DFT-HSE06 gives a neutral Ru vacancy in Ca2MgRuO6 [C2/m] (40-atom cell, from the pure elements) (remark: doubtful: it includes the strain energy of another functional's geometry) a defect formation enthalpy ΔH_f of 12.31 eV. DFT-PBEsol gives Ag_Cu^× in Ag4Cu [I4/mmm] (25-atom cell, Cu-rich) a defect formation enthalpy ΔH_f of -0.06 eV. TM gives Vac_Sb^× in Cs2TiSb2 [Ibam] (30-atom cell, from the pure elements) (remark: doubtful: it includes the strain energy of another functional's geometry) a defect formation enthalpy ΔH_f of 2.80 eV. DFT-r2SCAN predicts that Vac_Al^× (site 7 of 8) in Ti3CuAl8 [Imm2] (24-atom cell, from the pure elements) has a defect formation enthalpy ΔH_f of 2.07 eV. r²SCAN+rVV10 predicts that N_i^× in SrMg6Al2 [P4/mmm] (72-atom cell, from the pure elements) (remark: doubtful: it includes the strain energy of another functional's geometry) has a defect formation enthalpy ΔH_f of -1.32 eV. PET-OMat-S (machine-learned potential) gives Va_Nb^× in Ta2NbVN4 [Pmm2] (32-atom cell, from the pure elements) a defect formation enthalpy ΔH_f of 2.98 eV. PET-OMat-S (machine-learned potential) predicts that Vac_Sb^× (next to 1 Ga and 3 In) in ordered In0.75Ga0.25P0.5Sb0.5 [Pm] (32-atom cell, from the pure elements) has a defect formation enthalpy ΔH_f of 0.72 eV. DFT-HSE06 gives Vac_Pd^× (14-fold site) in ordered Mg0.5Zn0.5TiPd2 [R-3m] (32-atom cell, from the pure elements) (remark: doubtful: it includes the strain energy of another functional's geometry) a defect formation enthalpy ΔH_f of 2.02 eV. OFR2 predicts that Au_Mg^× (site 2 of 5) in Mg12AuIn3 [P4/mmm] (32-atom cell, from the pure elements) (remark: doubtful: it includes the strain energy of another functional's geometry) has a defect formation enthalpy ΔH_f of -0.61 eV. DFT-HSE06 gives a neutral Mg-on-Sc antisite in Mg7Sc [I4/mmm] (72-atom cell, Mg-rich) (remark: doubtful: it includes the strain energy of another functional's geometry) a defect formation enthalpy ΔH_f of 0.40 eV. DFT-PBEsol gives Vac_Rh^× (14-fold site) in CrRh4Ga3 [R-3m] (32-atom cell, from the pure elements) a defect formation enthalpy ΔH_f of 1.65 eV. DFT-HSE06 gives Vac_Cd^× in RaCd2P2 [I4/mmm] (25-atom cell, from the pure elements) (remark: doubtful: it includes the strain energy of another functional's geometry) a defect formation enthalpy ΔH_f of 2.09 eV. DFT-PBEsol gives Ta_Pt^× in TaRu2Pt [P4/mmm] (32-atom cell, from the pure elements) a defect formation enthalpy ΔH_f of 1.57 eV. r²SCAN+D3(BJ) predicts that a neutral Te interstitial in Li2YBiTe4 [P2/m] (32-atom cell, from the pure elements) has a defect formation enthalpy ΔH_f of 1.92 eV. DFT (LDA) predicts that Zn_i^× in ordered Cd0.125Zn0.875S0.75Te0.25 [P3m1] (48-atom cell, from the pure elements) (remark: doubtful: it includes the strain energy of another functional's geometry) has a defect formation enthalpy ΔH_f of 1.88 eV. DFT-PBEsol gives a neutral O vacancy (2-fold site) in NiBi2PtO6 [R3] (30-atom cell, from the pure elements) a defect formation enthalpy ΔH_f of 2.43 eV.